| crystal | case | theory | isotropic ¹⁴N hfcc [MHz] | nitrogen-14 anisotropic hyperfine parameter (A∥ − a)/2 [MHz] | ¹⁴N nuclear quadrupole coupling constant [MHz] | net spin within the atom's Voronoi cell [electrons] |
|---|---|---|---|---|---|---|
| wurtzite aluminium nitride | (Be_Al–Be_Al) defect complex, charge -1, spin 1/2, about Cs symmetry, nucleus: N with 4 Al at 1.88 to 1.91 Å, 2.89 Å from the atom with the most spin, mean of 2 alike | PBEsol on HSE06 geometries | 2.53 | 2.12 | 0.17 | 0.039 |